1. rutile TiO2, under biaxial strain of +0.75% in the (001) plane: DFT (PBE) theoretical VBM–CBM gap 1.84 eV; vs measured: unstrained TiO2 (rutile, P42/mnm): band gap 3.0 eV